DFT results

Formula  Case  Theory  Remark  Vacuum-level shift ΔE_vac from the unmodified surface, with the slab-interior potential as reference [eV]
4H-SiC(0001) surface with every top Si atom bearing one H, once 6.1 HCl/nm² have been adsorbed  0.98 nm² surface cell  r²SCAN+rVV10  a rebuilt layer, which a real surface needn't reach; on the hexagonally stacked one of this polytype's two terraces; this method missed its lab check on level shifts  0.51